DFT results

MnB2TiO6 [R-3] / r2SCAN+rVV10 / maximum spin magnetic moment on a single atom 4.446 μ_B
CoAs2O6(10-11) [P-31m], film thickness 9.1 Å / HSE06 hybrid DFT (remark: not the ground state) / maximum spin magnetic moment on a single atom 2.731 μ_B
RhCa2F8(100) [C2/m], film thickness 9.0 Å / r2SCAN meta-GGA / maximum spin magnetic moment on a single atom 0.595 μ_B
NpOS [P4/nmm] / AM05+U / maximum spin magnetic moment on a single atom 3.260 μ_B
dysprosium aluminate perovskite / r2SCAN meta-GGA / maximum spin magnetic moment on a single atom 4.850 μ_B [experiment: ordered moment 8.2 μB (for Dy, 1.5 K)]
SnMnAgSe4 [Imma] / HSE12 / maximum spin magnetic moment on a single atom 4.015 μ_B
cobalt tellurite(001) [Pnma], film thickness 5.3 Å / HISS (remark: not the ground state) / maximum spin magnetic moment on a single atom 2.647 μ_B
double perovskite PtCoLa2O6(010), film thickness 11.6 Å / optB88-vdW / maximum spin magnetic moment on a single atom 2.605 μ_B
Co5Ba5O14 [P-3m1] / WC / maximum spin magnetic moment on a single atom 2.652 μ_B
Co2TiSi, (110)-oriented film, ~8 Å thick / r2SCAN meta-GGA (remark: doubtful) / maximum spin magnetic moment on a single atom 1.011 μ_B
TiZr2GeO8 [I-4], neutral Zr interstitial, 24-atom supercell / DFT-LDA (remark: doubtful: a missing or small moment may come from starting with too little spin, or none) / maximum spin magnetic moment on a single atom 0.000 μ_B
EuH2 [Pnma], (001) surface, 13.8 Å film / HSE06 hybrid DFT / maximum spin magnetic moment on a single atom 6.714 μ_B
VMo2NbSe8 [P-6m2] / r2SCAN meta-GGA / maximum spin magnetic moment on a single atom 1.127 μ_B
PtBa6S5 [C2/m], P on the S site (site 3 of 3), substitution level 1/15 / rMS-RPBEl (remark: doubtful: differences from other cells or methods may come from unequal k-meshes, smearings or other settings) / maximum spin magnetic moment on a single atom 0.312 μ_B
KGdTe4 [P4/nbm], (100) surface, 10.1 Å film / GGA-PBEsol / maximum spin magnetic moment on a single atom 6.988 μ_B
3R-silver gallium oxide, Mo on the Ga site, substitution level 1/7 / GGA-PBEsol (remark: doubtful: two programs disagree under PBEsol) / maximum spin magnetic moment on a single atom 2.223 μ_B